Computed values

bare TaN(100) (cubic, distorted), reaction Hf(NEtMe)4 → C12H31HfN4* + H* (by C-H scission, with the H going to the surface's N; Hf(NEtMe)4 = tetrakis(ethylmethylamido)hafnium), simulation cell cross-section 1.54 nm² by optB88-vdW//r²SCAN+rVV10 (remark: r2SCAN+rVV10 missed its lab check on barriers; a structure isn't fully relaxed; its electronic state is in doubt; the ideal slab's distortion is peculiar to this cell) → transition-state energy relative to the adsorbed state 1.05 eV, TS energy relative to separated reactants -2.38 eV
bare (100) face of TiN, reaction Mo(cht)(CO)3 → C10H7MoO3* + H* (by C-H scission, on the surface's metal atoms; Mo(cht)(CO)3 = tricarbonyl(cycloheptatriene)molybdenum) at a full inhibitor layer of pyridine (bound by pyridine → C5H4N* + ½ H2; 4.5 per nm²), less one molecule per cell,, simulation cell cross-section 1.78 nm² by optB88-vdW//r²SCAN+rVV10 (remark: not checked against measurements; its electronic state is in doubt) → transition-state energy relative to the adsorbed state 2.35 eV
methyl-terminated amorphous SiO₂ with residual OH (2.8 Si-CH₃ and 1.4 OH per nm²), a model of SiOCH, reaction [C7H17NO2Si]H* + Ru(EtCp)2 → [C7H17NO2Si]Ru(EtCp)* + EtCpH (Ru(EtCp)2 = bis(ethylcyclopentadienyl)ruthenium) at a full inhibitor layer of (3-aminopropyl)triethoxysilane (bound by APTES + H* → SiC7H18NO2* + C2H6O; 0.7 per nm²), simulation cell cross-section 1.45 nm² by ωB97M-V//r²SCAN+rVV10 (remark: not checked against measurements; one patch of a glass that a learned potential made; the slab may have a lower form) → energy of the adsorbed products relative to the separated reactants 1.64 eV
clean Cu(111), reaction Mo(C6H6)2 → Mo(C6H6)* + C6H6*, simulation cell cross-section 0.88 nm² by optB88-vdW//r²SCAN+rVV10 (remark: not checked against measurements; a structure isn't fully relaxed) → energy of the adsorbed products relative to the separated reactants -1.03 eV
bare Ru(0001), reaction [C4H7O]* + MoO2Cl2 → Cl* + [C4H7O]MoO2Cl* at a full inhibitor layer of butanal (bound by butanal → C4H7O* + ½ H2; 3.8 per nm²), 1.57 nm² cell by rev-vdW-DF2//r²SCAN+rVV10 (remark: not checked against measurements; from a constrained structure, not a true saddle) → TS energy relative to separated reactants -1.49 eV
bare W(110), (cyclopentadienyl)tris(dimethylamido)hafnium adsorbed on a full inhibitor layer of butanethiol (bound by BuSH → C4H9S* + ½ H2; 6.1 per nm²), less one molecule per cell,, 1.48 nm² cell, gas at 10 Pa by transition-state theory on rev-vdW-DF2//r²SCAN+rVV10 (remark: not checked against measurements; the reference layer relaxed to a lower form; with estimated vibrations) → base-10 logarithm of the equilibrium fractional coverage of the intact adsorbate at 250 °C, without reactions -10.8
amorphous MoO₃ with an OH density of 4.1 nm⁻², as a model of native Mo oxide, reaction Ru(tmm)(CO)3 → Ru(tmm)(CO)2* + CO (Ru(tmm)(CO)3 = tricarbonyl(trimethylenemethane)ruthenium) at a full inhibitor layer of 3-hexyne (bound by hexyne + H* → C6H11*; 2.7 per nm²), less one molecule per cell,, simulation cell cross-section 1.46 nm² by rev-vdW-DF2//r²SCAN+rVV10 (remark: not checked against measurements; an unconfirmed saddle; one patch of a glass that a learned potential made) → transition-state destabilization by the inhibitor (positive if raised), inhibited minus uninhibited surface at their respective best sites 0.52 eV
amorphous Al2O3 with 7.2 OH per nm², (cyclopentadienyl)indium adsorbed on a full inhibitor layer of aniline (bound by aniline + OH* → C6H6N* + H2O; 4.5 per nm²), less one molecule per cell,, 1.11 nm² cell by transition-state theory on ωB97M-V//r²SCAN+rVV10 (remark: not checked against measurements; one patch of a glass that a learned potential made; the slab has a lower form; with estimated vibrations) → Arrhenius parameter Ea of molecular desorption at 250 °C 0.38 eV, log10 of the rate coefficient for molecular desorption in s⁻¹ at 150 °C 11.5, log10 of the rate coefficient for molecular desorption in s⁻¹ at 250 °C 12.4, log10 of the rate coefficient for molecular desorption in s⁻¹ at 350 °C 13.0
native-oxide model for ruthenium consisting of a disordered RuO₂ layer on Ru(0001) with 3.8 OH per square nanometre, reaction [C4H9S]* + Hf(NMe2)4 → NMe2* + [C4H9S]Hf(NMe2)3 (Hf(NMe2)4 = tetrakis(dimethylamido)hafnium) at a full inhibitor layer of butanethiol (bound by BuSH + OH* → C4H9S* + H2O; 3.8 per nm²), surface cell area 1.57 nm², p = 10 Pa by transition-state theory on r²SCAN+rVV10 (remark: not checked against measurements; from a constrained structure, not a true saddle; its electronic state is in doubt; one patch of a glass that a learned potential made; with estimated vibrations) → Arrhenius Ea of the reaction from the adsorbed state at 250 °C 1.77 eV, base-10 logarithm of the unimolecular rate constant from the adsorbed state in s⁻¹ at 250 °C -7.0, log10 γ (γ = reaction probability per collision) at 250 °C -16.2
Cl-terminated monoclinic HfO₂(-111) (2.3 terminal and 6.9 bridging Cl nm⁻²), aniline adsorbed, simulation cell cross-section 1.31 nm² by transition-state theory on optB88-vdW//r²SCAN+rVV10 (remark: not checked against measurements; includes the strain of a crowded layer) → Arrhenius parameter Ea of molecular desorption at 250 °C 0.64 eV, log10 of the rate coefficient for molecular desorption in s⁻¹ at 150 °C 9.5, log10 of the rate coefficient for molecular desorption in s⁻¹ at 250 °C 11.0, log10 of the rate coefficient for molecular desorption in s⁻¹ at 350 °C 11.9, log10 of the rate coefficient for molecular desorption in s⁻¹ at 450 °C 12.6
clean Co(0001), reaction HfCp2Cl2 → Hf(C5H5)2Cl* + Cl* (HfCp2Cl2 = dichlorobis(cyclopentadienyl)hafnium), surface cell area 0.84 nm², p = 10 Pa by transition-state theory on r²SCAN+rVV10 (remark: this method missed its lab check on sticking probabilities; a higher saddle may lie on the way; crowded by its periodic images; the adsorbed molecule has a nearly broken bond; the product can fall back, so it assumes a further step that takes 1 s) → common logarithm of the net per-site reaction rate in s⁻¹ at 150 °C, competition from other reactions ignored 2.7, common logarithm of the net per-site reaction rate in s⁻¹ at 250 °C, competition from other reactions ignored 2.2, common logarithm of the net per-site reaction rate in s⁻¹ at 350 °C, competition from other reactions ignored 1.7, common logarithm of the net per-site reaction rate in s⁻¹ at 450 °C, competition from other reactions ignored 0.1
hydroxylated monoclinic ZrO2(-111), with 4.5 bridging OH per nm², carrying the product of O-H* + MoO2(acac)2 → O-MoO2(acac)* + Hacac, reaction MoO2(acac)* + H2 → MoHO2* + Hacac, surface cell area 1.33 nm², p = 10 Pa by transition-state theory on r²SCAN+rVV10 (remark: not checked against measurements) → common logarithm of the net per-site reaction rate in s⁻¹ at 150 °C, competition from other reactions ignored -13.7, common logarithm of the net per-site reaction rate in s⁻¹ at 250 °C, competition from other reactions ignored -10.5, common logarithm of the net per-site reaction rate in s⁻¹ at 350 °C, competition from other reactions ignored -8.4, common logarithm of the net per-site reaction rate in s⁻¹ at 450 °C, competition from other reactions ignored -6.8